Computed values

GGA-PBE predicts that the neutral point defect V_O (5-fold site) in BaSrTi2O6 [No. 107] (30-atom cell) (remark: doubtful) has a net magnetic moment of the simulation cell (spin only) of 0.221 μB and a largest local magnetic moment (spin contribution) of 0.109 μB. GGA-PBE predicts that the neutral point defect V_Mg (site 1 of 2) in Mg3ZnO4 [No. 65] (32-atom cell) has a net magnetic moment of the simulation cell (spin only) of 2 μB and a largest local magnetic moment (spin contribution) of 0.165 μB. r2SCAN+rVV10 predicts that the point defect La_Sr in Sr2NiTeO6 [No. 87] (1 in 10) (remark: not the ground state) has a net magnetic moment of the simulation cell (spin only) of 9.074 μB and a largest local magnetic moment (spin contribution) of 1.576 μB. GGA-PBE predicts that the neutral point defect S_Tl (6-fold site) in Tl3NbS2Se2 [No. 42] (32-atom cell) has a net magnetic moment of the simulation cell (spin only) of 0.979 μB and a largest local magnetic moment (spin contribution) of 0.161 μB. GGA-PBE predicts that a neutral F vacancy (10-fold site) in SrCa2F6 [I4/mmm] (36-atom cell) has a net magnetic moment of the simulation cell (spin only) of 1 μB and a largest local magnetic moment (spin contribution) of 0.027 μB. LAK gives the neutral point defect V_Si in ZrSiC2 [No. 160] (28-atom cell) (remark: doubtful: the moment doesn't fit the electron count, so bands are partly filled on this k-mesh) a net magnetic moment of the simulation cell (spin only) of 2.445 μB and a largest local magnetic moment (spin contribution) of 0.294 μB. r2SCAN+rVV10 predicts that the point defect Au_Pb in molybdomenite (PbSeO3) (1 in 6) has a net magnetic moment of the simulation cell (spin only) of 1 μB and a largest local magnetic moment (spin contribution) of 0.466 μB. GGA-PBEsol gives Ti substituting for Ga (site 4 of 5) in InGa5P5As [P3m1] (5% Ti) a net magnetic moment of the simulation cell (spin only) of 0.997 μB and a largest local magnetic moment (spin contribution) of 0.704 μB. GGA-PBEsol gives Ti substituting for In (site 1 of 2) in AgCuIn2Te4 [I-4] (1 in 8) a net magnetic moment of the simulation cell (spin only) of 0.926 μB and a largest local magnetic moment (spin contribution) of 0.705 μB. GGA-PBE gives the neutral point defect Hf_Cu in CuFeHf2O6 [No. 146] (40-atom cell) a net magnetic moment of the simulation cell (spin only) of 17 μB and a largest local magnetic moment (spin contribution) of 3.529 μB. DFT-LDA gives Hg substituting for Ga in InGaSe2 [P63mc] (under -1.5% of biaxial strain in the (0001) plane, 1 in 8) (remark: doubtful) a net magnetic moment of the simulation cell (spin only) of 0.000 μB and a largest local magnetic moment (spin contribution) of 0.000 μB. r²SCAN predicts that the point defect S_P in K4ZnP2 [No. 166] (1 in 8) (remark: doubtful) has a net magnetic moment of the simulation cell (spin only) of 0.126 μB and a largest local magnetic moment (spin contribution) of 0.004 μB. DFT-LDA predicts that the point defect Sb_Ti (site 1 of 2) in BaSr2Ti3O9 [No. 164] (1 in 9) (remark: doubtful) has a net magnetic moment of the simulation cell (spin only) of 0.004 μB and a largest local magnetic moment (spin contribution) of 0.001 μB. DFT-LDA predicts that a neutral Te vacancy (site 1 of 3) in Mo4S5Te3 [P3m1] (36-atom cell) (remark: doubtful) has a net magnetic moment of the simulation cell (spin only) of 0.109 μB and a largest local magnetic moment (spin contribution) of 0.028 μB. GGA-PBEsol predicts that the neutral point defect V_N (next to 2 Hf and 2 Sn) in Hf3Sn3N8 [No. 166] (28-atom cell) (remark: doubtful) has a net magnetic moment of the simulation cell (spin only) of 0.170 μB and a largest local magnetic moment (spin contribution) of 0.020 μB. r²SCAN gives the neutral point defect V_Ta in TaNbO5 [No. 71] (42-atom cell) (remark: doubtful: the moment doesn't fit the electron count, so bands are partly filled on this k-mesh) a net magnetic moment of the simulation cell (spin only) of 4.556 μB and a largest local magnetic moment (spin contribution) of 0.736 μB. r²SCAN gives the neutral point defect F_i in zinc-blende SiGe (32-atom cell) (remark: doubtful) a net magnetic moment of the simulation cell (spin only) of 0.177 μB and a largest local magnetic moment (spin contribution) of 0.010 μB. GGA-PBEsol predicts that P substituting for Te (site 2 of 2) in Cd6SSe3Te2 [P3m1] (1 in 6) (remark: doubtful) has a net magnetic moment of the simulation cell (spin only) of 0.195 μB and a largest local magnetic moment (spin contribution) of 0.024 μB. RPBE predicts that Ga substituting for Al in Heusler VMn2Al [Fm-3m] (25% Ga) (remark: doubtful) has a net magnetic moment of the simulation cell (spin only) of 7.979 μB and a largest local magnetic moment (spin contribution) of 1.586 μB. DFT-LDA predicts that the point defect P_Se (site 2 of 2) in In4TeSe2S [No. 156] (25% P) (remark: doubtful) has a net magnetic moment of the simulation cell (spin only) of 0.140 μB and a largest local magnetic moment (spin contribution) of 0.041 μB. WC gives N substituting for O in alpha-quartz SiO2 [P3221] (16.7% N) a net magnetic moment of the simulation cell (spin only) of 1 μB and a largest local magnetic moment (spin contribution) of 0.293 μB. r²SCAN gives the point defect Cl_S (site 2 of 5) in HgMg4S5 [No. 8] (1 in 15) (remark: doubtful: the moment doesn't fit the electron count, so bands are partly filled on this k-mesh) a net magnetic moment of the simulation cell (spin only) of 0.556 μB and a largest local magnetic moment (spin contribution) of 0.059 μB. PBE+D3(BJ) predicts that the point defect P_Se in Sn2S3Se [No. 26] (1 in 4) has a net magnetic moment of the simulation cell (spin only) of 0.929 μB and a largest local magnetic moment (spin contribution) of 0.185 μB. r2SCAN+rVV10 gives the neutral point defect H_i in NaH [No. 139] (under +0.5% of biaxial strain in the (001) plane, 32-atom cell) a net magnetic moment of the simulation cell (spin only) of 1 μB and a largest local magnetic moment (spin contribution) of 0.103 μB. r²SCAN predicts that the point defect Sn_In in ScInSi2O7 [No. 5] (1 in 4) has a net magnetic moment of the simulation cell (spin only) of 1 μB. revTPSS predicts that a neutral Mo interstitial in 2H-MoS2 [P63/mmc] (24-atom cell) (remark: doubtful) has a net magnetic moment of the simulation cell (spin only) of 0.250 μB and a largest local magnetic moment (spin contribution) of 0.088 μB. GGA-PBEsol predicts that the point defect Pb_Sb in SbFeO3 [No. 161] (1 in 6) (remark: doubtful) has a net magnetic moment of the simulation cell (spin only) of 0.124 μB and a largest local magnetic moment (spin contribution) of 3.630 μB. r²SCAN predicts that N substituting for O (next to 1 W) in tetragonal WO3 [P4/ncc] (8.33% N) has a net magnetic moment of the simulation cell (spin only) of 1 μB. WC gives the point defect Te_Cl in rock-salt CsCl [No. 225] (1 in 16) a net magnetic moment of the simulation cell (spin only) of 1 μB and a largest local magnetic moment (spin contribution) of 0.843 μB. DFT-LDA gives the neutral point defect V_Cd in KCdSb [No. 129] (24-atom cell) (remark: doubtful: the moment doesn't fit the electron count, so bands are partly filled on this k-mesh) a net magnetic moment of the simulation cell (spin only) of 0.641 μB and a largest local magnetic moment (spin contribution) of 0.104 μB. HSE gives vanadium replacing Cd in sphalerite-type CdTe (1 in 16) (remark: doubtful) a net magnetic moment of the simulation cell (spin only) of 3 μB. GGA-PBE predicts that the point defect Ag_Ca in fluorite CaF2 (1 in 8) has a net magnetic moment of the simulation cell (spin only) of 1 μB and a largest local magnetic moment (spin contribution) of 0.570 μB.